First-principles data

| Formula | Symmetry | System | Method | Remark | Extrinsic diffusion activation energy (fixed vacancy concentration) [eV] |
|---|---|---|---|---|---|
| TiC | Fm-3m | vacancy-assisted Si migration, occupying the C lattice site, associated with a missing C atom | r2SCAN meta-GGA | this method missed its lab check | 2.11 |
| TiN | Fm-3m | vacancy-assisted Co migration, occupying the N lattice site, associated with a missing N atom | RPBE on r2SCAN geometries | the same calculation in r2SCAN missed its lab check | 2.26 |
| NbN | P-6m2 | Si migration by the vacancy mechanism, on N's site, paired with a vacancy of N | RPBE on r2SCAN geometries | the same calculation in r2SCAN missed its lab check | 2.94 |
| Mo2C | Pbcn | vacancy-assisted Cu migration, substituting for Mo, with an Mo vacancy partner, cell setting a < c < b | RPBE on r2SCAN geometries | the same calculation in r2SCAN missed its lab check | 2.47 |
| HfN | Fm-3m | vacancy-assisted Au migration, occupying the N lattice site, associated with a missing N atom | PBEsol on r2SCAN geometries | the same calculation in r2SCAN missed its lab check | 3.37 |
| ZrN | Fm-3m | vacancy-assisted Zn migration, occupying the N lattice site, associated with a missing N atom | r2SCAN meta-GGA | this method missed its lab check | 2.96 |
| TaSi2 | P6_222 | vacancy-assisted Na migration, occupying the Si lattice site, associated with a missing Si atom | r2SCAN meta-GGA | this method missed its lab check | 0.97 |
| AlRu | Pm-3m | vacancy-assisted Au migration, occupying the Ru lattice site, associated with a missing Ru atom | RPBE on r2SCAN geometries | the same calculation in r2SCAN missed its lab check; an upper bound | 2.08 |
| V2N | P-31m | vacancy-assisted W migration, occupying the V lattice site, associated with a missing V atom | r2SCAN meta-GGA | this method missed its lab check; a lower path may be missing | 3.15 |
| Ti5Si3 | P6_3/mcm | vacancy-assisted Mo migration, occupying the Ti lattice site, associated with a missing Ti atom | PBEsol on r2SCAN geometries | the same calculation in r2SCAN missed its lab check; a lower path may be missing | 3.06 |
| Ti2N | P42/mnm | Al migration by the vacancy mechanism, on Ti's site, paired with a vacancy of Ti | RPBE on r2SCAN geometries | the same calculation in r2SCAN missed its lab check | 1.97 |
| NiSi | Pnma | vacancy-assisted Ag migration, Ni sublattice, paired with V_Ni, lattice parameters b < a < c | optB86b-vdW on r2SCAN geometries | the same calculation in r2SCAN missed its lab check; an upper bound | 2.34 |